K₃LuSb₂O₆ in P3̄m1 | r2SCAN | energy of formation: -2.17 eV/atom
Zr₄Fe₂Al₅ in P2/m | r2SCAN | energy of formation: -0.32 eV/atom
TaPtB in Cmcm | r2SCAN | energy of formation: -0.79 eV/atom
Cs3PbCd2Br9 in P-3m1 | r²SCAN+rVV10 | energy of formation: -1.48 eV/atom